First-principles data

Q: What does DFT (LDA) give for C₄Cl₄S₃ in P1̄ (+1.5% biaxial strain in the (001) plane)?
A: The calculated smallest direct gap is 1.796 eV.